When an In atom (neighbours O at 2.04, 2.10, 2.12, 2.13 and 2.15 Å; nearest metal In at 3.19 Å; 2.6 Å from the defect) at interstitial H (charge +1; as a hydroxyl; nearest metals In at 2.6 Å, In at 2.8 Å, In at 2.9 Å, In at 2.9 Å and In at 3.1 Å) in amorphous In-Zn mixed oxide with a molar In-to-Zn ratio of 5:1 is calculated with HSE06 on r2SCAN geometries (remark: such values missed their lab check, which had only other elements; a learned potential made the glass), the indium-115 quadrupolar coupling C_Q is -148 MHz and the η (EFG) is 0.88. We ran LAK on r2SCAN geometries on an In atom (bonded to 5 O; 3.81 Å from the defect) at an O vacancy holding one H (charge +1; as H on metal; the missing O was bonded to 1 In and 2 Ga; nearest metals Ga at 1.8 Å, In at 1.9 Å, Ga at 2.8 Å, Ga at 3.3 Å and Ga at 3.4 Å) in a-InGaZnO (In:Ga:Zn = 2:3:1) (remark: such values missed their lab check, which had only other elements; a learned potential made the glass) and found that its indium-115 quadrupolar coupling C_Q is 200 MHz. We ran DFT (r2SCAN) on an In atom (bonded to 5 O at 2.10 to 2.29 Å) in a-InGaZnO (In:Ga:Zn = 5:1:6) (defect-free, melt-quenched sample 6) (remark: such values missed their lab check, which had only other elements; a learned potential made the glass) and found that its indium-115 quadrupolar coupling C_Q is -223 MHz and its η (EFG) is 0.48. When an In atom (bonded to 6 O; 3.75 Å from the defect) at an O vacancy holding one H (charge -1; as H on metal; the missing O was bonded to 4 In; nearest metals In at 1.7 Å, In at 2.3 Å, In at 2.4 Å, In at 2.7 Å and In at 3.2 Å) in amorphous In-Ga mixed oxide with a molar In-to-Ga ratio of 3:1 is calculated with HSE06 on r2SCAN geometries (remark: such values missed their lab check, which had only other elements; a learned potential made the glass; it may ionize in a larger cell; metals trap two of the electrons, and in HSE06 such forms are almost never as stable as charge +1), the indium-115 quadrupolar coupling C_Q is 183 MHz. When an In atom (bonded to 5 O; 2.70 Å from the defect) at interstitial H (charge -1; as a hydroxyl; nearest metals Zn at 2.5 Å, Zn at 2.6 Å, Zn at 2.6 Å, Zn at 2.7 Å and In at 2.7 Å) in amorphous In-Zn oxide (In:Zn = 1:5) is calculated with HSE06 on r2SCAN geometries (remark: such values missed their lab check, which had only other elements; a learned potential made the glass; it may ionize in a larger cell; metals trap two of the electrons, and in HSE06 such forms are almost never as stable as charge +1; includes a lasting rearrangement of the glass; the sign means little, as η is near 1), the indium-115 quadrupolar coupling C_Q is 325 MHz. When an In atom (bonded to 5 O; 2.90 Å from the defect) at interstitial H (charge -1; as a hydroxyl; nearest metals Zn at 2.6 Å, In at 2.9 Å, In at 2.9 Å, Ga at 3.0 Å and In at 3.1 Å) in a-InGaZnO (In:Ga:Zn = 3:1:1) is calculated with HSE06 on r2SCAN geometries (remark: such values missed their lab check, which had only other elements; a learned potential made the glass; it may ionize in a larger cell; metals trap two of the electrons, and in HSE06 such forms are almost never as stable as charge +1), the indium-115 quadrupolar coupling C_Q is 246 MHz. We ran HSE06 on r2SCAN geometries on an In atom (bonded to 5 O at 2.03 to 2.24 Å) in amorphous In-Zn mixed oxide with a molar In-to-Zn ratio of 2:1 (defect-free, melt-quenched sample 6) (remark: such values missed their lab check, which had only other elements; a learned potential made the glass) and found that its indium-115 quadrupolar coupling C_Q is -284 MHz. When an In atom (bonded to 6 O; 3.37 Å from the defect) at an O vacancy holding two H (charge 0; as two H on metals; the missing O was bonded to 3 In and 1 Ga; nearest metals Ga at 1.8 Å, In at 2.3 Å, In at 2.4 Å, In at 2.5 Å and In at 3.6 Å) in amorphous In-Ga-Zn oxide (In:Ga:Zn = 10:1:1) is calculated with LAK on r2SCAN geometries (remark: such values missed their lab check, which had only other elements; a learned potential made the glass; includes a lasting rearrangement of the glass), the indium-115 quadrupolar coupling C_Q is -425 MHz. When an In atom (bonded to 5 O; 3.55 Å from the defect) at an O vacancy holding one H (charge -1; as H on metal; the missing O was bonded to 2 In and 1 Ga; nearest metals Ga at 1.9 Å, In at 2.2 Å, In at 2.3 Å, In at 3.0 Å and In at 3.6 Å) in amorphous In-Ga mixed oxide with a molar In-to-Ga ratio of 2:1 is calculated with LAK on r2SCAN geometries (remark: such values missed their lab check, which had only other elements; a learned potential made the glass; it may ionize in a larger cell; metals trap two of the electrons, and in HSE06 such forms are almost never as stable as charge +1; includes a lasting rearrangement of the glass), the indium-115 quadrupolar coupling C_Q is 245 MHz. When an In atom (bonded to 6 O; to 5 O without the defect; 3.15 Å from the defect) at interstitial H (charge -1; as H on metal; nearest metals Ga at 1.6 Å, Zn at 1.9 Å, Zn at 3.1 Å, In at 3.2 Å and In at 3.3 Å) in a-InGaZnO (In:Ga:Zn = 2:1:3) is calculated with DFT (r2SCAN) (remark: such values missed their lab check, which had only other elements; a learned potential made the glass; usually not the lowest form at this charge; includes a lasting rearrangement of the glass), the indium-115 quadrupolar coupling C_Q is -416 MHz and the η (EFG) is 0.23. We ran LAK on r2SCAN geometries on an In atom (bonded to 6 O; 3.37 Å from the defect) at interstitial H (charge -1; as H on metal; nearest metals Ga at 1.8 Å, In at 2.0 Å, In at 2.7 Å, Ga at 3.2 Å and In at 3.4 Å) in amorphous In-Ga mixed oxide with a molar In-to-Ga ratio of 1:2 (remark: such values missed their lab check, which had only other elements; a learned potential made the glass; usually not the lowest form at this charge) and found that its indium-115 quadrupolar coupling C_Q is -140 MHz. When an In atom (neighbours O at 2.10, 2.12, 2.16 and 2.21 Å; H at 1.90 Å; nearest metal In at 3.28 Å; 1.9 Å from the defect) at interstitial H (charge -1; as H on metal; nearest metals In at 1.9 Å, In at 2.0 Å, In at 2.8 Å, In at 3.0 Å and In at 3.3 Å) in amorphous In2O3 is calculated with LAK on r2SCAN geometries (remark: such values missed their lab check, which had only other elements; a learned potential made the glass; usually not the lowest form at this charge; the sign means little, as η is near 1), the indium-115 quadrupolar coupling C_Q is -172 MHz and the η (EFG) is 0.99.